| crystal | system | functional | remark | result |
|---|---|---|---|---|
| H$_{2}$O + Ga(OH)$_{2}$(PH$_{2}$)(H$_{2}$O) → PH$_{3}$ + Ga(OH)$_{3}$(H$_{2}$O) (in water) | 1 M undissociated species in pure water, implicit solvent only | ωB97M-V/SMD//B3LYP-D4 | checked against only a few measurements | G(products) − G(reactants) at 25 °C -19.5 kJ mol⁻¹; change in electronic energy on reaction -0.2 kJ mol⁻¹ |
| freestanding rutile-type TiO$_{2}$ (P42/mnm) nanosheet with (101) faces and a thickness of 6 cation layers | in-plane lattice constants optimized, areas taken before relaxation, unpassivated | r²SCAN+rVV10 | not checked against measurements | cation layer 1 effective coordination number (layers numbered from the surface, mean of top and bottom) 4.3; cation layer 2 effective coordination number (layers numbered from the surface, mean of top and bottom) 5.8; cation layer 3 effective coordination number (layers numbered from the surface, mean of top and bottom) 5.9 |